First-principles data

transition-state theory on HSE06-D3(BJ)//r2SCAN+rVV10 gives the reaction H2(g) + CH3* → H* + CH4(g) (exchange with a surface group; the molecule's H atom bonds to the surface group's C atom, and the rest of the molecule stays on the surface) at a surface In atom on (0001) surface of InN, hydrogen-terminated away from the reaction site (0.75 ML H coverage, H on an adjacent In, 1.30 nm² surface cell) (remark: not checked against measurements) a log10 of the gas-surface reaction rate in s⁻¹ per free site at a reactant gas pressure of 1 Torr and 400 °C of -2.8, a log10 of the gas-surface reaction rate in s⁻¹ per free site at a reactant gas pressure of 1 Torr and 550 °C of -1.8 and a log10 of the gas-surface reaction rate in s⁻¹ per free site at a reactant gas pressure of 1 Torr and 700 °C of -1.0.
rev-vdW-DF2//r2SCAN+rVV10 gives the etch step (*Si)2(*SiH)SiH + HF(g) → (*Si)2SiHF + *SiH2 (HF breaking the Si-Si dimer bond) on Si(100)-(2×1), with one H on each dimer atom (1.18 nm² cell) (remark: r2SCAN+rVV10 missed its lab check on barriers) an activation energy from the adsorbed state of 1.44 eV, a TS energy relative to separated reactants of 1.25 eV, an activation energy of the reverse reaction of 2.40 eV and an effective barrier, defined as the largest rise from any state to a later state of 1.44 eV.
PBEsol ΔSCF on r2SCAN+rVV10 geometries gives a surface Ni atom (bonded to 6 Si, and to Zn of the adsorbate; 1.3 Å below the adsorbate-free surface's top heavy atom) beside reacted ZnMe2 (split into CH3Zn (on Ni and Si) and CH3 (on Si)) on clean (010)-oriented NiSi surface (Pnma convention, b shorter than a and c) (adsorbed at a surface density of 0.89 × 10¹⁴ per cm²) (remark: its lab check passed, but had no case like this; the thin slab distorts; the surface is metastable, as it has a lower form; its calibration, in a metal, may not carry over; other products may be lower) a Ni 2p3/2 core-electron binding energy (CEBE) from EF on a scale anchored to one measured line of 853.24 eV.
B3LYP-D4/C-PCM predicts that the second transition state in the aqueous oxidation of the Si-Si bond of Si(SiH3)(OH)2-SiH3 (a cluster model of silicon) by H2O2 (3 further explicit waters, etchant at 1 mol/L, multistep oxidation; at this point: H transfer) has a d(Si–Si) for the bond to the leaving group of 2.370 angstrom and an abs(ν_imag) of 335 cm^-1.
transition-state theory on rev-vdW-DF2//r2SCAN+rVV10 gives the reaction Si2H6(g) → Si2H5* + H* (dissociative adsorption) at the two atoms of one dimer (bare Si and bare Si) on clean Si(001)-(2×1) with one subsurface C atom just below the reaction site (A = 2.36 nm² per surface cell) (remark: r2SCAN+rVV10 missed its lab check on barriers) a log10 of the gas-surface reaction rate in s⁻¹ per free site at a reactant gas pressure of 1 Torr and 400 °C of 3.4, a log10 of the gas-surface reaction rate in s⁻¹ per free site at a reactant gas pressure of 1 Torr and 600 °C of 3.0, a log10 of the gas-surface reaction rate in s⁻¹ per free site at a reactant gas pressure of 1 Torr and 800 °C of 2.8, a log10 of the gas-surface reaction rate in s⁻¹ per free site at a reactant gas pressure of 1 Torr and 1000 °C of 2.7, a log10(k/s⁻¹) from the adsorbed state at 400 °C of 9.7 and a log10(k/s⁻¹) from the adsorbed state at 600 °C of 10.2.
PBEsol (partly with r2SCAN force constants) + T-matrix and Boltzmann transport predicts that the fluorine interstitial (F_i) in diamond-cubic germanium (1E20 defects/cc, defect charge -1, free-carrier scattering off) (remark: the same calculation in r2SCAN missed its lab check on dopants that give free carriers; the host's gap nearly or wholly closes in this functional) has a lattice thermal conductivity κL at 200 K of 62.2 W/m·K, a lattice thermal conductivity κL at 400 K of 30.7 W/m·K and a lattice thermal conductivity κL at 600 K of 19.9 W/m·K.
one-shot HSE06 on r2SCAN+rVV10 orbitals and geometries gives an m-HfO2 (011) slab in vacuum (P21/c, 8 cation layers) (each surface carrying 3 added NH3 per 37 Å²) (remark: not checked against measurements) a γ_surf (mean of both faces, relative to the crystal and free NH3 at 0 K) of 0.42 J m-2, an energy with respect to the bulk monoclinic (P21/c) phase and isolated NH3 at 0 K of 122.9 meV per cation and a mean NH3 uptake energy per molecule, relative to the adsorbate-free film (negative if downhill) of -0.924 eV.
HSE06+rVV10 on r2SCAN+rVV10 geometries predicts that one Na atom on a free-standing h-BN sheet, one layer thick, with a 21.8° grain boundary built from 5-7 dislocation cores with N-N bonds (remark: the same calculation in r2SCAN+rVV10 missed its lab check) has an E_ads at the most favorable site, referenced to the isolated atom, positive for binding of 0.16 eV, an energy of the transition state for crossing the sheet, with the free atom as zero of 5.58 eV, a most favorable site energy, adatom on the perfect sheet as reference of -0.03 eV and an energy of the penetration transition state referenced to the adatom on the pristine sheet of 5.71 eV.
scalar-relativistic CCSD(T) gives an isolated La⁰–Hf⁰ atom pair (lowest state found, E(AB) − E(A) − E(B)) (remark: not checked against measurements; lacks spin-orbit coupling, which matters here) an interaction energy ΔE_int at 1.8 Å of 8.648 eV, an interaction energy ΔE_int at 2 Å of 1.908 eV, an interaction energy ΔE_int at 2.2 Å of -1.140 eV and an interaction energy ΔE_int at 2.4 Å of -2.180 eV.
r2SCAN + a Boltzmann size-effect model gives cubic tantalum monocarbide ((111) single crystal, in-plane transport perpendicular to [10-1], fully diffuse surface scattering (p = 0)) (remark: not checked against measurements; its bulk resistivity comes from a calculation that missed its lab check; the phonons aren't converged) a 295 K resistivity of a 5 nm-thick film of 28.8 micro-ohm cm, a 295 K resistivity of a 10 nm-thick film of 24.6 micro-ohm cm and a 295 K resistivity of a 20 nm-thick film of 22.7 micro-ohm cm.
r²SCAN predicts that an unsupported nanowire of diameter 0.43 nm with its axis along [100], made of cubic iridium (Ir) [Fm-3m, cubic] (4 atoms in one repeat length) (remark: not checked against measurements; magnetic here, unlike the bulk, perhaps spuriously) has a formation energy per atom relative to the parent bulk crystal at 0 K of 2.821 eV per atom and an excess energy per unit nominal surface area at 0 K of 3.44 J m-2.
r2SCAN+rVV10 predicts that a freestanding (100)-oriented film of rocksalt AlN (Fm-3m, 5 cation layers thick) (nothing adsorbed on either face) (remark: not checked against measurements) has a ⟨dM–N⟩ for surface μ_5-N of 2.02 angstrom and an average q_Bader of surface N bound to 5 cations of -2.43 e.